r²SCAN predicts that an In atom (bonded to 5 O; 3.86 Å from the defect) at an O vacancy (charge 0; the missing O was bonded to 1 In and 3 Zn; nearest metals In at 1.5 Å, Zn at 1.8 Å, Zn at 1.9 Å, Zn at 2.6 Å and Zn at 3.0 Å) in non-crystalline In–Ga–Zn oxide with [In]:[Ga]:[Zn] = 5:1:6 (remark: such values missed their lab check, which had only other elements; a learned potential made the glass) has a ¹¹⁵In quadrupolar coupling constant C_Q of 257 MHz and an asymmetry parameter η of the electric field gradient tensor of 0.42.
r²SCAN-D4/SMD//B3LYP-D4 predicts that the aqueous cleavage of the Si-N bond of Si(OH)2-NH in the ring Si(OH)2NH(SiH2NH)2 (a cluster model of silicon nitride) by H3PO4 (3 further explicit waters, etchant at 1 mol/L, associative path) (remark: this method missed its lab check) has a ΔG(TS3, Si–N cleavage) vs. separated reactants at 25 °C of 15.3 kJ mol⁻¹ and a G(product complex) − G(separated reactants) at 25 °C of -55.2 kJ mol⁻¹.